Compound  Functional  Nearest-neighbour W–W spacing (minimum) [angstrom]
Σ11 (110)/(-7 -7 12)[1-10] asymmetric tilt grain boundary in bcc W  DFT (r2SCAN)  2.45